At the PBEsol level, Ga (Cmcm) (r2SCAN structure, axes a < c < b) (remark: the lattice has imaginary phonons at 295 K in one or more functionals) shows an average Fermi velocity of 15.9 ×10⁵ m/s.
According to r2SCAN, an O atom (bonded to 2 Ga and 1 Zn at 1.85 to 2.08 Å) in a-GaZnO (Ga:Zn = 5:1) (defect-free, quenched sample 2) (remark: such values missed their lab check; a learned potential made the glass) has a NQCC C_Q for ¹⁷O of 5.58 MHz and an EFG asymmetry parameter η of 0.48.
At the DD-r2SCAN level, a nearest-neighbor v_O–P_Si pair in alpha-quartz silicon(IV) oxide (net spin 0 μB at charge +1 and 1 μB at charge 0, in a metastable form at charge 0) (remark: the carrier changes its orbital on the way; one vibration describes it poorly; such barriers missed their lab check, and real ones can be far lower) shows an electron capture barrier from Marcus theory (initial charge state +1) of 0.07 eV and an E_b (Marcus), hole capture, q = 0 of 2.37 eV.
According to ωB97M-V/SMD//B3LYP-D4, aqueous In-N scission with the HF/H3O⁺ pair as the etchant (In(OH)F(H2O)-NHIn(OH)2(H2O) cluster for InN) (3 further explicit waters, etchant at 1 mol/L, its parts already together, a path on which the metal first binds the new group) (remark: this method missed its lab check; the metal has fewer neighbors than in many solids, so may react far more easily than its film; the metal may hold too few waters; ωB97M-V's barriers on metals are below measured ones; forms with a further bridge, which can be much lower, were left out) has a ΔG‡ at 25 °C (maximum rise in G from the reactants or any prior minimum) of 82.1 kJ/mol and a log10 of the Eyring rate constant per bond (s⁻¹) at 25 °C and 1 M preassociated etchant of -1.6.
According to r2SCAN+rVV10, SiH2(NHtBu)2 adsorbed on hydroxylated monoclinic ZrO2(-111), with 4.5 bridging OH per nm² (coverage 0.75 per nm², intact) (remark: not checked against measurements; a bond of the surface opens) has an electronic adsorption energy ΔE_ads, exothermic negative of -1.86 eV.
According to rev-vdW-DF2//r2SCAN+rVV10, the reaction Si-H* + Hf(MeCp)2Me(OMe) → Si-Hf(MeCp)2(OMe)* + CH4 (Hf(MeCp)2Me(OMe) = methoxo(methyl)bis(methylcyclopentadienyl)hafnium) on silicon (100) surface, 2×1 dimer reconstruction, with one hydrogen atom on each dimer atom (1.18 nm² cell) (remark: r2SCAN+rVV10 missed its lab check on barriers) has an E_a from the adsorbed state of 1.30 eV and a TS energy relative to separated reactants of 0.65 eV.
At the PBE0-D3(BJ)//ωB97X-D3(BJ) level, the product complex of the gas-phase reaction WF6 + Si(OH)(NH2)3 → W(OSi(NH2)3)F5 + HF (singlet; second reactant: a molecular model of a silanol on nitride; surface modeled: silicon nitride) (remark: not checked against measurements) shows a H_rel (298 K, separated reactants as zero) of -76.7 kJ/mol.
According to r2SCAN, Sn3GaHf5 (#193) (r2SCAN structure) has an average Fermi velocity of 4.06 ×10⁵ m/s.